Calculated properties

Calculations on C22H28CuN2O10 in P-1 with r2SCAN+rVV10 shifted to the HSE06 gap yield a refractive index in the long-wavelength limit of 1.65, a high-frequency relative permittivity of 2.74, a n at 589 nm of 1.68, a long-wavelength Δn of 0.240, a birefringence value (Δn) at λ = 589 nm of 0.265 and a Vd of 36.
Calculations on RhRbCs2Cl6 in Fm-3m with r2SCAN+rVV10 shifted to the HSE06 gap yield a refractive index in the long-wavelength limit of 1.76, a high-frequency relative permittivity of 3.11, a n at 589 nm of 1.80, a Vd of 29, a direct absorption onset at α = 1 μm⁻¹ of 4.97 eV and a calculated energy difference ΔE (absorption onset minus band gap) of 1.42 eV.
Calculations on In2USnCl8 in P-1 with r2SCAN+rVV10 shifted to the HSE06 gap yield a refractive index in the long-wavelength limit of 2.00, a high-frequency relative permittivity of 3.99, a n at 589 nm of 2.08, a long-wavelength Δn of 0.089, a birefringence value (Δn) at λ = 589 nm of 0.118 and a direct absorption onset at α = 1 μm⁻¹ of 2.48 eV.
With r2SCAN+rVV10 shifted to the HSE06 gap, we obtain for C19H13BrO3S in P-1 a refractive index in the long-wavelength limit of 1.89, a high-frequency relative permittivity of 3.55, a n at 589 nm of 1.96, a long-wavelength Δn of 0.417, a birefringence value (Δn) at λ = 589 nm of 0.498 and a Vd of 15.
With r2SCAN+U shifted to the HSE06 gap, we obtain for ScCoAgCl6 in P-31c a refractive index in the long-wavelength limit of 1.90, a high-frequency relative permittivity of 3.60, a n at 589 nm of 1.94, a long-wavelength Δn of 0.017, a birefringence value (Δn) at λ = 589 nm of 0.016 and a Vd of 27.
Calculations on Bi2Sr4O9 in P2_1/c with r2SCAN shifted to the HSE06 gap yield a refractive index in the long-wavelength limit of 2.07, a high-frequency relative permittivity of 4.27, a n at 589 nm of 2.20, a long-wavelength Δn of 0.015, a birefringence value (Δn) at λ = 589 nm of 0.032 and a direct absorption onset at α = 1 μm⁻¹ of 2.58 eV.
With r2SCAN+rVV10 shifted to the HSE06 gap, we obtain for Cs2IF in P4/nmm a refractive index in the long-wavelength limit of 1.67, a high-frequency relative permittivity of 2.78, a n at 589 nm of 1.70, a long-wavelength Δn of 0.011, a birefringence value (Δn) at λ = 589 nm of 0.013 and a Vd of 33.
With r2SCAN shifted to the HSE06 gap+SOC, we obtain for GaPb2LiCl6 in R3 a refractive index in the long-wavelength limit of 2.05, a high-frequency relative permittivity of 4.21, a n at 589 nm of 2.15, a long-wavelength Δn of 0.024, a birefringence value (Δn) at λ = 589 nm of 0.025 and a Vd of 13.